Computed values

| Compound | Case | Method | Remark | Typical d_NN(N–N) [Å] | Typical N–Al distance (closest Al to each N) [Å] | Typical N–Ti distance (closest Ti to each N) [Å] | Typical d_NN(Al–Al) [Å] | Typical Al–Ti distance (closest Ti to each Al) [Å] | Typical d_NN(Ti–Ti) [Å] |
|---|---|---|---|---|---|---|---|---|---|
| structurally amorphous Ti72Al18N10 | melt-and-quench method | PBEsol | one sample is partly crystalline; a learned potential made the glass | 3.00 | 3.37 | 2.02 | 2.73 | 2.67 | 2.65 |